Ta2W5 (R-3m) was studied in optB88-vdW, where its ΔE_f equals -0.10 eV per atom.
Within HSE06, Bi3O4Br (P4/mmm) is found to have a ΔE_f of -1.18 eV per atom.